Simulation summary

Task: estimate the MACE-MPA-0 (machine-learned potential) result for WCo8 [I4/mmm, tetragonal].
Answer: cell volume per atom 11 Å^3/atom

Task: estimate the PET-OMAD-S (machine-learned potential) result for Ir2Cu3Al3 [P3m1] (+1.5% biaxial strain in the (0001) plane).
Answer: strain energy Es 5.682 meV/atom and mean biaxial stress (tension positive) 4.414 GPa

Task: estimate the HSE06 hybrid DFT result for CoSn2Si2 [C2/m, monoclinic] (remark: doubtful: it includes the strain energy of another functional's geometry).
Answer: formation energy 0.2 eV/atom

Task: estimate the MS-PBEl result for Hg3AlSn4 [Cmmm, orthorhombic] (keeping the In3AlSn4 lattice) (remark: doubtful).
Answer: density of electronic states g(E) within roughly 0.2 eV on either side of the Fermi level 0.452 states/eV per atom

Q: What does HSE06+D3(BJ) give for Ag2S3 [R-3m, rhombohedral]?
A: The density of electronic states g(E) within roughly 0.2 eV on either side of the Fermi level is 0.312 states/eV per atom.

Q: What does r2SCAN meta-GGA give for Sr3Sc2O7 [I4/mmm, tetragonal] (+1.5% biaxial strain parallel to (001), zero out-of-plane strain)?
A: The avg. NN distance rNN is 2.211 angstrom, the d_min(O–first shell) is 2.072 angstrom and the distance from O to its farthest first-shell neighbor is 2.095 angstrom.

Task: estimate the r2SCAN meta-GGA result for CePdSi [P63/mmc, hexagonal].
Answer: isotropic shear modulus μ (Hill approximation) 38.63 GPa, E_Hill 103.4 GPa, elastic stiffness constant C11 194.5 GPa, elastic stiffness constant C12 114.5 GPa, elastic stiffness constant C13 71.29 GPa and elastic stiffness constant C33 114.8 GPa

Q: What does SevenNet-l3i5+D3(BJ) (machine-learned potential) give for NaAlTiSe4 [I-4]?
A: The frequency of the lowest Γ-point optical mode (negative values denote imaginary frequencies) is 46.82 cm⁻¹.